Calculated properties

BaPbMgN6Ge6O6 (space group R3)
functional: rMGGAC
calculated band gap: 3.59 eV

SrCdNi6O8 (space group Pm-3)
functional: AM05
calculated band gap: 0.00 eV

Pd5Cu4 (space group I4/mmm), (101) surface, 6.7 Å film
functional: SOGGA
calculated band gap: 0.00 eV

V-W-Mo-Ru compound VWMoRu (space group F-43m), (110) surface plane, film thickness 8.7 Å
functional: HSE06
calculated band gap: 0.00 eV

Ni-Ga-Al compound Ni3Ga2Al (space group P4/mmm)
functional: HSE06
calculated band gap: 0.00 eV

KN3 (space group R-3m)
functional: HSE06
calculated band gap: 5.39 eV

Na6AsBi(11-20) slab (space group P-6m2), film thickness 5.2 Å
functional: HSE06
calculated band gap: 0.70 eV

Mo-Co-Al compound MoCo3Al2 (space group P4/mmm), (101) surface plane, film thickness 10.5 Å
functional: HSE06
calculated band gap: 0.00 eV

InGaAlAsSb2 (space group P1)
functional: HSE12
calculated band gap: 1.28 eV

V6Ga2C, (101) film, about 9 Å thick (on the ordered crystal's own axes)
functional: HSE06
calculated band gap: 0.00 eV

SrNiSi2 (strontium nickel silicide) (space group R3m), (11-20) surface plane, film thickness 3.9 Å
functional: HSE06
remark: doubtful
calculated band gap: 0.30 eV

Pt2AgB (space group R3m), (11-20) surface, 9.1 Å film
functional: r2SCAN+rVV10
calculated band gap: 0.00 eV

La5Ag4 (space group C2/m), (010) surface, 6.0 Å film
functional: HSE03
calculated band gap: 0.00 eV

ordered Cs0.5K0.5MgSb0.25As0.75 (space group I4mm)
functional: r2SCAN
calculated band gap: 1.44 eV

K2PbSeTe(010) slab (space group P2_1/m), film thickness 6.8 Å
functional: HSE06
calculated band gap: 2.47 eV

Nb-Rh-Pt-Cu compound NbRhPtCu (space group I-4m2), (100) surface plane, film thickness 5.9 Å
functional: LDA
calculated band gap: 0.00 eV